First-principles data

We ran DFT-r2SCAN on GaTi$_{4}$Ge$_{3}$Te$_{4}$ (space group P$\bar{4}$2m, tetragonal) and found that its cell volume per atom is 20 Å^3/atom.
We ran DFT-r2SCAN on NH4CuAl2(NH3)F8 (space group P1) and found that its ΔH$_{f}$ is -2.0 eV per atom.